Computed values

- Sb2Se2Te [R3m, no. 160], nanosheet, 2-layer: HSE06 (remark: doubtful) ionization potential (IP) 4.7 eV